DFT results

TlBiSe2 (thallium bismuth selenide) [R-3m, no. 166] by r2SCAN+rVV10 => formation enthalpy -0.41 eV per atom
YW2B6 [Immm, no. 71] by PBE => modulus of elasticity in shear 172 GPa, modulus of elasticity in tension 419 GPa
RbCr2Cl5 [Cmmm, no. 65], transition: Néel by r2SCAN+U+rVV10 fit to orders => Curie-Weiss temperature from energy mapping -255 K, magnon bandwidth from energy mapping 31 meV, spin-wave velocity v_sw from exchange constants fitted to different magnetic orders 14.6 km/s
Mn2FeRuO6 [R3, no. 146] by r2SCAN+U (remark: the magnetic order is undecided) => maximum local moment m_max 4.08 μ_B, J_s 0.22 T, min(E_non-FM) − E_FM -14 meV per magnetic atom
wurtzite-stannite copper cadmium germanium sulfide by r²SCAN => energy released on O2 uptake 4.68 eV per molecule, O2 uptake by weight in the first reaction step 1.5 %
TaRuP [P-62m, no. 189] by r²SCAN => cell volume per atom 14.1 Å³/atom
FeScF6 [Fm-3m, no. 225] by r²SCAN => modulus of elasticity in shear 47 GPa, modulus of elasticity in tension 123 GPa
ScIrZn2 [Fm-3m, no. 225] by PBE => D_calc 9.92 g/cc, crystal binding energy relative to isolated atoms 3.89 eV per atom, density of states at the Fermi level 0.65 per eV per atom
SrFe2OSe2 [Pmmn] by r²SCAN => modulus of elasticity in shear 28 GPa, modulus of elasticity in tension 72 GPa
SrNiSi2O6 [I4, no. 79] by r2SCAN+U => magnetic moment 0.00 μB per atom
TlDy2SCl5 [C2/c, no. 15] by PBE (remark: 4f levels left out) => theoretical smallest direct gap 2.39 eV
2H-barium manganite [P63/mmc, no. 194] by r²SCAN => magnetic moment 0.00 μB per atom